Calculated properties

Ti2STe2Se, atomically thin sheet
functional: PBEsol
remark: doubtful: it includes the strain energy of another functional's geometry
energy of mixing from Ti2SSe3 and Ti2STe3 as such sheets: 2.471 meV/atom